Q: What does r2SCAN give for the (111) surface of Ru2TiSi in Fm-3m (ending in Ti over Ru)?
A: The work function Φ is 3.27 eV.